## amorphous InGaO_x (In/Ga = 2/1), O atom (bonded to 2 In and 1 Ga; 3.63 Å from the defect) at an O vacancy holding two H (charge 0; as two H on metals; the missing O was bonded to 1 In and 2 Ga; nearest metals Ga at 1.9 Å, Ga at 2.0 Å, In at 2.5 Å, In at 3.1 Å and In at 3.3 Å)
r2SCAN meta-GGA results
remark: not checked against measurements; a learned potential made the glass; with the core hole its sign may differ
initial-state chemical shift of the O 1s binding energy from its mean in the defect-free film: 0.43 eV
initial-state ΔBE(O 1s) vs. the same atom without the defect: 0.11 eV

## shorted Hf0.5Zr0.5O2 FeCAP (Pca21 phase, (001) orientation) with RuAl(110) on both sides, 8 cation planes thick, ordered alloy, CsCl-type RuAl strained to fit the film, abrupt single-domain model, polarization counted from cubic fluorite, with 1/2 O removed and 1/2 N added for each outermost cation at its top interface, polarized toward the top interface, planes counted from the interface that the polarization points away from
r²SCAN+rVV10 results
remark: not checked against measurements
average Bader charge of the cations in cation plane 7: 2.66 e
average Bader charge of the cations in cation plane 8: 2.33 e

## h-BN in P63/mmc, Al on B's site next to B on N's site, at the measured lattice, charge +1, spin 1/2, about Cs symmetry
HSE06 hybrid DFT results
total spin population on the Al atoms: 0.13 electrons
total spin population on the B atoms: 0.58 electrons
total spin population on the N atoms: 0.29 electrons

## AlN(10-10) passivated with one NH2 group on every outermost Al and one H atom on every outermost N, band of the antisymmetric N-H stretch of hydrogen-bonded NH2 bonded to Al (2 modes per cell) at the reacting site after the step N-H* + N-Hf(NH2)3* → (N)2Hf(NH2)2* + NH3 (earlier: HfCl4 binds at N-H and loses Cl as HCl, then NH3 replaces the grafted group's Cl with NH2, releasing HCl (three times)), cell area 0.9 nm²
r²SCAN+rVV10 results
remark: not checked against measurements; the product may have lower forms
infrared intensity per cell for polarization perpendicular to the surface: 0.3 km/mol

## 3C-SiC (F-43m) containing 1.5×10²¹ cm⁻³ of substitutional S_C (3.12% of the C sublattice), neutral dopants arranged periodically, fixed undoped r2SCAN cell, without spin-orbit interaction
HSE06 on r²SCAN geometries results
remark: this method missed its lab check; the Fermi level is uncertain
Fermi level with the valence band maximum set to zero: 2.918 eV

## aqueous conversion of [CuF3(H2O)3] (octahedral, triplet) to [CuF3(H2O)2] (square pyramidal, singlet), any H2O consumed or released counted as liquid water
ωB97M-V/SMD//B3LYP-D4 with no outer waters results
remark: not checked against measurements
standard Gibbs energy change (ΔG°, 25 °C): 21.8 kJ/mol

## In2O3(111) (bixbyite, clean surface), surface In atom (bonded to 5 O, and to Cl of the adsorbate; 0.9 Å below the adsorbate-free surface's top heavy atom) beside intact adsorbed HfCl4, θ = 0.56 nm⁻²
r²SCAN ΔSCF on r²SCAN+rVV10 geometries results
remark: its lab check passed, but had no case like this; partly dissociated, with a bond stretched by over 18%; at best metastable, as a reacted form is lower
XPS chemical shift of In 3d5/2 from the substrate component: 0.21 eV
initial-state component of the In 3d5/2 binding energy shift with respect to the substrate line: 0.14 eV
final-state relaxation term in BE(In 3d5/2) − BE(substrate In 3d5/2): 0.07 eV

## zinc-blende AlAs, complex formed by oxygen substituting for arsenic and an aluminum vacancy defect (O_As–v_Al), charge 0, C3v symmetry, atom: the defect's O, with 3 Al as neighbours
r2SCAN meta-GGA results
remark: the ground state's spin is unsure
largest wavenumber from the one-atom partial Hessian (rest of the lattice frozen): 429 cm-1
single-atom vibrational frequency along the axis of intermediate stiffness with all other atoms frozen: 429 cm-1
Einstein wavenumber along the softest principal axis (all other atoms fixed): 317 cm-1